Simulation summary

At the r2SCAN+SOC level, Pt2CuGa (P4/mmm) shows a mean density of states in a window of roughly ±0.4 eV centred on EF of 0.232 states/eV per atom.
At the BEEF-vdW level, TaW5Pt2 (P-4m2) shows a mean density of states in a window of roughly ±0.4 eV centred on EF of 0.983 states/eV per atom and an energy relative to the composition-weighted average of W3Pt and Ta3Pt in their Pm-3n forms of -1.968 meV per atom.
According to SOGGA, a neutral Cu-on-Mg antisite (Cu_Mg) in MgZrRhCu (F-43m) (supercell size: 32 atoms) has a mean density of states in a window of roughly ±0.4 eV centred on EF of 0.734 states/eV per atom.
At the PBEsol level, a neutral Cr vacancy in CrPt5P (P4/mmm) (28-atom cell) shows a mean density of states in a window of roughly ±0.4 eV centred on EF of 0.728 states/eV per atom, a spin polarization near the Fermi level of 58.27 %, a total spin magnetic moment of the cell of 8.008 Bohr magnetons and a largest single-site spin moment (m_max) of 2.756 Bohr magnetons.
At the PBEsol level, Ti substituting for Nb (14-fold site) in Nb6CP2 (C2/m) (1 in 18) shows a mean density of states in a window of roughly ±0.4 eV centred on EF of 0.455 states/eV per atom.
According to rVV10, Ti3Sn6S6PSe11 (Cm) has a mean density of states in a window of roughly ±0.4 eV centred on EF of 0.435 states/eV per atom.
At the vdW-DF3-opt2 level, Rh2Sn (Pnma) shows a mean density of states in a window of roughly ±0.4 eV centred on EF of 0.744 states/eV per atom.
According to r²SCAN, MgScHfFe (P4mm) has a mean density of states in a window of roughly ±0.4 eV centred on EF of 0.710 states/eV per atom.
At the HSE06 level, SrCaGe2N2 (P21/m) shows a mean density of states in a window of roughly ±0.4 eV centred on EF of 0.154 states/eV per atom.
At the r2SCAN+rVV10 level, a neutral Sc vacancy (V_Sc) (next to 1 Ni, 6 Sc and 7 Zn) in Sc6NiZn5 (Cmmm) (supercell size: 36 atoms) shows a mean density of states in a window of roughly ±0.4 eV centred on EF of 0.686 states/eV per atom.
According to HSE06, Y4AsP2 (P21/m) has a mean density of states in a window of roughly ±0.4 eV centred on EF of 0.452 states/eV per atom.
At the r²SCAN level, a neutral Ge-on-Ni antisite (Ge_Ni) (12-fold site) in Ni6Zn2Ge (P-62m) (supercell size: 27 atoms) shows a mean density of states in a window of roughly ±0.4 eV centred on EF of 0.738 states/eV per atom.
At the LDA (VWN) level, Rh substituting for Si in Mn3Si (Fm-3m) (25% Rh) (remark: doubtful: the result may owe much to the strain of another method's geometry) shows a mean density of states in a window of roughly ±0.4 eV centred on EF of 1.282 states/eV per atom, a spin polarization near the Fermi level of 43.36 %, a total spin magnetic moment of the cell of 2.209 Bohr magnetons and a largest single-site spin moment (m_max) of 2.566 Bohr magnetons.
At the PBEsol level, Ga5N4P (R3m) shows a mean density of states in a window of roughly ±0.4 eV centred on EF of 0.070 states/eV per atom.
At the mBEEF level, Ag3In4Sn (P3m1) (remark: doubtful) shows a mean density of states in a window of roughly ±0.4 eV centred on EF of 0.357 states/eV per atom.
At the rMS-RPBEl level, Y7Rh3 (P63mc) shows a mean density of states in a window of roughly ±0.4 eV centred on EF of 1.062 states/eV per atom.
At the PBEsol level, La at the Y position (La_Y) in Y2AuIn8 (Cmmm) (on 1 of 6 sublattice sites) shows a mean density of states in a window of roughly ±0.4 eV centred on EF of 0.422 states/eV per atom.
At the PBEsol level, a neutral Zr vacancy (V_Zr) (11-fold site) in Zr6Al2P (P-62m) (supercell size: 27 atoms) shows a mean density of states in a window of roughly ±0.4 eV centred on EF of 0.944 states/eV per atom.
At the PBEsol level, Ba2UCoO6 (Fm-3m) (remark: doubtful) shows a mean density of states in a window of roughly ±0.4 eV centred on EF of 0.498 states/eV per atom and a spin polarization near the Fermi level of -63.00 %.
At the WC level, a neutral Al-on-Pt antisite (Al_Pt) in RhPtNiAl3 (P4mm) (supercell size: 24 atoms) shows a mean density of states in a window of roughly ±0.4 eV centred on EF of 0.359 states/eV per atom.
At the OFR2 level, MgLa4Zn (P4/mmm) shows a mean density of states in a window of roughly ±0.4 eV centred on EF of 1.256 states/eV per atom.
At the r2SCAN+D3(BJ)+SOC level, Sc5SbSe4 (C2/m) shows a mean density of states in a window of roughly ±0.4 eV centred on EF of 0.569 states/eV per atom.
According to HSE06, a neutral Mg vacancy (V_Mg) (11-fold site) in SrMg6Zn4 (P-6m2) (supercell size: 33 atoms) has a mean density of states in a window of roughly ±0.4 eV centred on EF of 0.351 states/eV per atom.
At the r²SCAN level, a neutral Au-on-Ag antisite (site 1 of 3) in Au4Ag3Bi (Pmma) (32-atom cell) (remark: doubtful) shows a mean density of states in a window of roughly ±0.4 eV centred on EF of 0.263 states/eV per atom.